Task: estimate the TM result for Hf2ZrCo3Ni3Ga3 in Imm2 (remark: doubtful: it includes the strain energy of another functional's geometry).
Answer: energy relative to the composition-weighted average of HfCoNiGa and ZrCoNiGa in their F-43m forms -12.22 meV per atom